crystal	system	functional	remark	result
hydroxylated m-ZrO2(-111) with 4.5 bridging OH/nm²	reaction MoCl5 → MoCl4* + Cl*, 1.33 nm² periodic slab model	ωB97M-V//r²SCAN+rVV10	r2SCAN+rVV10 missed its lab check on barriers; an unconfirmed saddle; other bonds change too; the saddle may be that of another motion	transition-state level, with the zero of energy at the separated reactants -3.31 eV
amorphous InGaZnO4 with 6.9 OH per nm²	reaction Ru(tmm)(CO)3 → Ru(tmm)(CO)2* + CO (Ru(tmm)(CO)3 = tricarbonyl(trimethylenemethane)ruthenium) at a full inhibitor layer of butanethiol (bound by BuSH + OH* → C4H9S* + H2O; 5.2 per nm²), 1.16 nm² cell	optB88-vdW//r²SCAN+rVV10	not checked against measurements; from a constrained structure, not a true saddle; one patch of a glass that a learned potential made; the slab has a lower form	transition-state level, with the zero of energy at the separated reactants 5.29 eV; activation barrier from the adsorbed state 6.03 eV; transition-state destabilization by the inhibitor (positive if raised), inhibited minus uninhibited surface at their respective best sites 4.72 eV
clean tungsten (110) surface	reaction Ru(EtCp)2 → C14H17Ru* + H* (by C-H scission; Ru(EtCp)2 = bis(ethylcyclopentadienyl)ruthenium) at a full inhibitor layer of butanal (bound by butanal → C4H7O* + ½ H2; 4.0 per nm²), less one molecule per cell,, 1.48 nm² periodic slab model	optB88-vdW//r²SCAN+rVV10	not checked against measurements	transition-state level, with the zero of energy at the separated reactants -0.19 eV; activation barrier from the adsorbed state 0.91 eV; transition-state destabilization by the inhibitor (positive if raised), inhibited minus uninhibited surface at their respective best sites 2.93 eV; final-state energy with products adsorbed, relative to reactants at infinite separation -0.97 eV
Hf2Si2O5N2 with an amorphous structure	reaction Hf-N + NH3 → Hf-NH2 + H-N of one molecule with one Hf-N bond, for one representative 2.38 Å Hf–N bond, attacked Hf coordinated by 4 O and 2 N, leaving N by 2 Si and 2 Hf, at 94°, 96° and 141° to the breaking bond	rev-vdW-DF2 on r²SCAN+rVV10 geometries	barely checked against measurements; a learned potential made the glass; other bonds change too; probably about 0.2 eV too low, to judge by coupled cluster on molecules; the search is unsure in glasses with a metal; the highest of 2 saddles	barrier height ΔE‡ relative to the infinitely separated molecule and glass 2.19 eV; activation energy relative to the molecule's lowest-energy state next to the bond 2.03 eV
OH-terminated wz-CoO(0001), 5.7 bridge-bonded OH per nm², a model for cobalt's native oxide	reaction O-H* + Hf(NMe2)4 → O-Hf(NMe2)3* + HNMe2 (Hf(NMe2)4 = tetrakis(dimethylamido)hafnium) at a full inhibitor layer of butanethiol (bound by BuSH + OH* → C4H9S* + H2O; 5.7 per nm²), less one molecule per cell,, 1.40 nm² periodic slab model	rev-vdW-DF2//r²SCAN+rVV10	not checked against measurements; from a constrained structure, not a true saddle; this method nearly closes the oxide's gap	transition-state level, with the zero of energy at the separated reactants 3.36 eV; activation barrier from the adsorbed state 3.83 eV
organosilicate glass (SiCOH) with one methyl group to each Si (modelled as Si22C22O33H66)	reaction Si-O + HBr → Si-Br + H-O of one molecule with one Si-O bond, at one 1.63 Å bond picked as typical, with the attacked Si bonded to 3 O and 1 C, and the leaving O to 2 Si at an angle of 133° to the bond	rev-vdW-DF2 on r²SCAN+rVV10 geometries	barely checked against measurements; the glass is a bond-switching model; probably about 0.2 eV too low, to judge by coupled cluster on molecules	barrier height ΔE‡ relative to the infinitely separated molecule and glass 1.17 eV; activation energy relative to the molecule's lowest-energy state next to the bond 1.10 eV
a-SiO2 in the dried state (surface concentration of free OH: 1.4/nm²) with Si sites that are strained and exposed	reaction HfCl4 → HfCl3* + Cl* at a full inhibitor layer of butanethiol (bound by BuSH → C4H9S* + H*; 0.7 per nm²), 1.45 nm² periodic slab model	ωB97M-V//r²SCAN+rVV10	not checked against measurements; from a constrained structure, not a true saddle; one patch of a glass that a learned potential made; the slab has a lower form	transition-state level, with the zero of energy at the separated reactants -1.00 eV; activation barrier from the adsorbed state 0.17 eV; transition-state destabilization by the inhibitor (positive if raised), inhibited minus uninhibited surface at their respective best sites 0.07 eV
clean ruthenium (0001) surface	reaction Hf(OtBu)4 → Hf(OtBu)3* + OtBu* (Hf(OtBu)4 = tetrakis(tert-butoxo)hafnium) at a full inhibitor layer of aniline (bound by aniline → C6H6N* + ½ H2; 1.9 per nm²), 1.57 nm² periodic slab model	optB88-vdW//r²SCAN+rVV10	not checked against measurements	transition-state level, with the zero of energy at the separated reactants -0.59 eV; activation barrier from the adsorbed state 0.85 eV; transition-state destabilization by the inhibitor (positive if raised), inhibited minus uninhibited surface at their respective best sites 1.33 eV; final-state energy with products adsorbed, relative to reactants at infinite separation -0.99 eV
native oxide of molybdenum, modeled as amorphous MoO3 with 4.1 OH per nm²	reaction Hf(NMe2)4 → Hf(NMe2)3* + NMe2* (Hf(NMe2)4 = tetrakis(dimethylamido)hafnium) at a full inhibitor layer of butanethiol (bound by BuSH + OH* → C4H9S* + H2O; 4.1 per nm²), less one molecule per cell,, 1.46 nm² periodic slab model	rev-vdW-DF2//r²SCAN+rVV10	not checked against measurements; from a constrained structure, not a true saddle; one patch of a glass that a learned potential made	transition-state level, with the zero of energy at the separated reactants -0.27 eV; activation barrier from the adsorbed state 0.60 eV; transition-state destabilization by the inhibitor (positive if raised), inhibited minus uninhibited surface at their respective best sites 0.80 eV
clean molybdenum (110) surface	reaction Ru(EtCp)(NC4H4) → Ru(EtCp)* + NC4H4* (Ru(EtCp)(NC4H4) = (ethylcyclopentadienyl)(pyrrolyl)ruthenium), 1.12 nm² periodic slab model	rev-vdW-DF2//r²SCAN+rVV10	r2SCAN+rVV10 missed its lab check on barriers; a higher saddle may lie on the way	transition-state level, with the zero of energy at the separated reactants -3.91 eV
bare Co(0001)	reaction Hf(NMe2)4 → Hf(NMe2)3* + NMe2* (Hf(NMe2)4 = tetrakis(dimethylamido)hafnium) at a full inhibitor layer of bis(dimethylamino)dimethylsilane (bound by SiMe2(NMe2)2 → SiC6H17N2* + ½ H2; 0.7 per nm²), 1.47 nm² cell	r²SCAN+rVV10	not checked against measurements; an unconfirmed saddle; the inhibitors move aside, over an unknown barrier	transition-state level, with the zero of energy at the separated reactants -1.48 eV; activation barrier from the adsorbed state 0.40 eV
borosilicate glass with an atomic ratio B:Si = 4:15 (modeled as Si30B8O72)	reaction B-O + NH3 → B-NH2 + H-O of one molecule with one B-O bond, lowest among the bonds of this kind examined	r²SCAN+rVV10	barely checked against measurements; the glass is a bond-switching model; probably about 0.2 eV too low, to judge by coupled cluster on molecules	barrier height ΔE‡ relative to the infinitely separated molecule and glass 0.29 eV
β-phase Si3N4(0001) with surface group densities of 6.0 nm⁻² (NH2) and 6.0 nm⁻² (NH)	reaction Hf-N-H* + TaCl5 → Hf-N-TaCl4* + HCl (next cycle's ligand exchange; following N-H* + HfCl4 → N-HfCl3* + HCl and then N-HfCl3* + NH3 → N-HfCl2(NH2)* + HCl and then N-HfCl2(NH2)* + NH3 → N-HfCl(NH2)2* + HCl and then N-HfCl(NH2)2* + NH3 → N-Hf(NH2)3* + HCl; the grafted Hf is bonded to one N and two NH2 of the surface), 1.50 nm² simulation cell	ωB97M-V//r²SCAN+rVV10	r2SCAN+rVV10 missed its lab check on barriers; a higher saddle may lie on the way	ΔE‡ measured from the infinitely separated reactants -2.01 eV; ΔE‡_rev (adsorbed products) 0.76 eV
otherwise H-terminated 4H-SiC(0001)	reaction C3H8(g) → CH(CH3)2* + H* (dissociative adsorption) at two neighbouring top atoms (bare Si and bare Si), 0.98 nm² simulation cell	ωB97M-V//r²SCAN+rVV10	r2SCAN+rVV10 missed its lab check on barriers; a higher saddle may lie on the way; a spin crossing wasn't calculated; its electronic state is in doubt	ΔE‡ measured from the infinitely separated reactants 0.33 eV
amorphous Al2O3 with 7.2 OH per nm²	reaction O-H* + Mo(MeCp)(CO)2(NO) → O-Mo(CO)2(NO)* + MeCpH (Mo(MeCp)(CO)2(NO) = dicarbonyl(methylcyclopentadienyl)(nitrosyl)molybdenum) at a full inhibitor layer of aniline (bound by aniline + OH* → C6H6N* + H2O; 4.5 per nm²), less one molecule per cell,, 1.11 nm² cell	HSE06-D3(BJ)//r²SCAN+rVV10	not checked against measurements; from a constrained structure, not a true saddle; one patch of a glass that a learned potential made; the slab has a lower form	transition-state level, with the zero of energy at the separated reactants 4.32 eV; activation barrier from the adsorbed state 4.99 eV; transition-state destabilization by the inhibitor (positive if raised), inhibited minus uninhibited surface at their respective best sites 4.11 eV
pristine TiN(100)	reaction [CO2]H* + RuO4 → [CO2]ORuO2(OH)* at a full inhibitor layer of HCOOH (bound by HCOOH → CHO2* + ½ H2; 5.6 per nm²), 1.78 nm² periodic slab model	optB88-vdW//r²SCAN+rVV10	not checked against measurements; its electronic state is in doubt	transition-state level, with the zero of energy at the separated reactants -0.23 eV; final-state energy with products adsorbed, relative to reactants at infinite separation -2.06 eV
a-HfO2 slab with 6.7 surface OH per nm²	reaction O-H* + Hf(NMe2)4 → O-Hf(NMe2)3* + HNMe2 (Hf(NMe2)4 = tetrakis(dimethylamido)hafnium) at a full inhibitor layer of acetylacetone (enol) (bound by Hacac + OH* → C5H7O2* + H2O; 3.3 per nm²), 1.19 nm² periodic slab model	rev-vdW-DF2//r²SCAN+rVV10	not checked against measurements; a surface atom is drawn up, over an unknown barrier; from a constrained structure, not a true saddle; one patch of a glass that a learned potential made; the top may be a constrained point on the way into the layer; the true top may be higher	transition-state level, with the zero of energy at the separated reactants 1.48 eV; activation barrier from the adsorbed state 2.12 eV; transition-state destabilization by the inhibitor (positive if raised), inhibited minus uninhibited surface at their respective best sites 3.15 eV
OSG (SiCOH) with two methyl groups per three Si atoms (modeled as Si27C18O45H54)	reaction Si-CH3 + H2 → Si-H + CH4 of one molecule with one Si-CH3 bond, a single 1.84 Å bond, picked for its low product energy, between the attacked Si (bound to 3 O, 1 C) and the leaving C (bound to 3 H, 1 Si, angles to the bond 107°, 112°, 113°)	rev-vdW-DF2 on r²SCAN+rVV10 geometries	barely checked against measurements; the glass is a bond-switching model; other bonds change too; probably about 0.2 eV too low, to judge by coupled cluster on molecules	barrier height ΔE‡ relative to the infinitely separated molecule and glass 2.98 eV; activation energy relative to the molecule's lowest-energy state next to the bond 2.96 eV
silicon-rich hydrogenated amorphous silicon nitride (SiN:H) with 13% H (modelled as Si52N56H16)	reaction Si-N + HF → Si-F + H-N of one molecule with one Si-N bond, at one 1.71 Å bond picked as typical, with the attacked Si bonded to 1 H and 3 N, and the leaving N to 3 Si at angles of 115° and 118° to the bond	rev-vdW-DF2 on r²SCAN+rVV10 geometries	barely checked against measurements; the glass is a bond-switching model; probably about 0.2 eV too low, to judge by coupled cluster on molecules; the attacked bond doesn't fully break	barrier height ΔE‡ relative to the infinitely separated molecule and glass 0.97 eV; activation energy relative to the molecule's lowest-energy state next to the bond 0.99 eV
amorphous SiBCN with 8 at.% H (Si28B24N54C8H10 model)	reaction Si-N + H2 → Si-H + H-N of one molecule with one Si-N bond, at one representative 1.77 Å Si–N bond, attacked Si coordinated by 4 N, leaving N by 1 B and 2 Si at 110° and 130° to that bond	r²SCAN on r²SCAN+rVV10 geometries	barely checked against measurements; the glass is a bond-switching model; this glass's gap and easiest reactions may be those of defects; probably about 0.2 eV too low, to judge by coupled cluster on molecules; the highest of 2 saddles; the attacked bond doesn't fully break	barrier height ΔE‡ relative to the infinitely separated molecule and glass 2.79 eV; activation energy relative to the molecule's lowest-energy state next to the bond 2.86 eV
clean copper (111) surface	reaction C4H10O3P* + H2O → BuPO3H2 + OH* at a full inhibitor layer of butylphosphonic acid (bound by BuPO3H2 → PC4H10O3* + ½ H2; 5.4 per nm²), 1.48 nm² periodic slab model	rev-vdW-DF2//r²SCAN+rVV10	r2SCAN+rVV10 missed its lab check on layers' densities and losses; other bonds change too	transition-state level, with the zero of energy at the separated reactants 0.73 eV; final-state energy with products adsorbed, relative to reactants at infinite separation 0.28 eV; ΔE_rxn (separated reactants → separated products) 1.50 eV; reaction energy for desorption of the gaseous product 1.22 eV
Cu2O(100) surface bearing 5.6 bridging OH groups per nm², representing the native oxide of copper	reaction O-H* + Hf(NMe2)4 → O-Hf(NMe2)3* + HNMe2 (Hf(NMe2)4 = tetrakis(dimethylamido)hafnium) at a full inhibitor layer of 3-hexyne (bound by hexyne + H* → C6H11*; 2.8 per nm²), 1.43 nm² periodic slab model	optB88-vdW//r²SCAN+rVV10	not checked against measurements	transition-state level, with the zero of energy at the separated reactants 1.18 eV; activation barrier from the adsorbed state 1.96 eV; final-state energy with products adsorbed, relative to reactants at infinite separation 1.21 eV; ΔE_rxn (separated reactants → separated products) 0.49 eV
amorphous Ta2O5 at a coverage of 4.7 OH/nm² after conversion of one O-H* site to O-Ru(EtCp)* by Ru(EtCp)₂ with release of EtCpH	reaction Ru(EtCp)* + H2 → RuH(EtCp)* + H* (with that H on an atom that held the fragment), 1.27 nm² periodic slab model	r²SCAN+rVV10	not checked against measurements; one patch of a glass that a learned potential made; the slab has a lower form	transition-state level, with the zero of energy at the separated reactants 0.75 eV; final-state energy with products adsorbed, relative to reactants at infinite separation 0.16 eV
Si(100)-(2×1), with one H on each dimer atom	reaction Si-H* + MoOCl4 → Si-MoOCl3* + HCl (ligand exchange on a hydrogen-ended surface), 1.18 nm² cell	RPBE//r²SCAN+rVV10	not checked against measurements; a higher saddle may lie on the way; the path was followed in a higher electronic state	ΔE‡ measured from the infinitely separated reactants 1.69 eV; ΔE‡_rev (adsorbed products) 0.42 eV
MgAl2O4 with an amorphous structure	reaction Mg-O + H2O → Mg-OH + H-O of one molecule with one Mg-O bond, one representative site: d(Mg–O) = 2.2 Å, attacked Mg neighbors 5 O, leaving O neighbors 2 Al + 2 Mg, ∠Mg–O–X = 90°, 95°, 106° from this bond	r²SCAN+rVV10	barely checked against measurements; a learned potential made the glass; other bonds change too; probably about 0.2 eV too low, to judge by coupled cluster on molecules; the search is unsure in glasses with a metal	barrier height ΔE‡ relative to the infinitely separated molecule and glass 1.13 eV; activation energy relative to the molecule's lowest-energy state next to the bond 0.29 eV
amorphous TiO2 with 4.1 OH per nm²	reaction O-H* + MoO2Cl2 → O-MoO2Cl* + HCl at a full inhibitor layer of acetic acid (bound by AcOH + OH* → C2H3O2* + H2O; 4.1 per nm²), less one molecule per cell,, 1.46 nm² cell	rev-vdW-DF2//r²SCAN+rVV10	not checked against measurements; one patch of a glass that a learned potential made	transition-state level, with the zero of energy at the separated reactants -0.15 eV; activation barrier from the adsorbed state 0.62 eV; transition-state destabilization by the inhibitor (positive if raised), inhibited minus uninhibited surface at their respective best sites 0.47 eV; final-state energy with products adsorbed, relative to reactants at infinite separation -0.62 eV; ΔE_rxn (separated reactants → separated products) -0.36 eV